First-principles data

According to r²SCAN, zb-Al0.75Sc0.25N:Gd with Gd on 12.5% of cation sites (zero external stress, random alloy modelled by one Al30Sc12Gd6N48 SQS) (remark: the same calculation in HSE06 missed its lab check; 4f levels left out) has a calculated energy band gap (counting any defect levels) of 2.93 eV.

At the HSE06 on r²SCAN+rVV10 geometries level, hexagonal wurtzite Al0.67Sc0.33N with a cation-site Mg fraction of 2.08% and an anion-site O fraction of 2.08% (zero external stress, random alloy modelled by one Al31Sc16MgN47O SQS) (remark: this method missed its lab check) shows a calculated energy band gap (counting any defect levels) of 4.63 eV.

According to HSE06 on r²SCAN+rVV10 geometries, ZrO2 with the monoclinic P21/c structure, Ga acceptors on 6.25% of the cation sublattice, O-site vacancies (1.56%) providing charge compensation (epitaxially strained to the (001) plane of the polar phase at +2% biaxial strain, in its own lowest-energy orientation, single Zr30Ga2O63 SQS) (remark: not checked against measurements) has a calculated energy band gap (counting any defect levels) of 5.25 eV.

According to r²SCAN, antipolar orthorhombic (Pbca) Hf0.5Zr0.5O2 with Be on 6.25% of the cation sites and compensating vacancies on 3.12% of the O sites (stress-free, one quasi-random Hf15Zr15Be2O62 cell) (remark: not checked against measurements) has a calculated energy band gap (counting any defect levels) of 4.30 eV.